First-principles data

| formula | system | theory | remark | O K-edge onset energy (σ = 0.25 Mb) [eV] | absorption-weighted mean photon energy ⟨E⟩ at the O K edge from 528 to 548 eV [eV] | energy of the 1st of 4 peaks in the oxygen K-edge X-ray absorption spectrum [eV] | energy of the 2nd of 4 maxima in the oxygen K-edge X-ray absorption spectrum [eV] | oxygen K-edge NEXAFS peak position (3rd peak out of 4) [eV] | 4th peak energy in O K-XANES (of 4 peaks) [eV] |
|---|---|---|---|---|---|---|---|---|---|
| InGaZnO$_4$ (amorphous) | O atom (neighbours Ga at 1.84 Å (which has 4 O), In at 2.10 Å (6 O), In at 2.20 Å (5 O)), defect-free, quenched sample 5, 1 eV broadening, energy scale calibrated to ZnO's measured peak | r2SCAN with a full core hole | such values missed their lab check; a learned potential made the glass | 531.98 | 538.44 | 533.7 | 536.0 | 537.9 | 544.4 |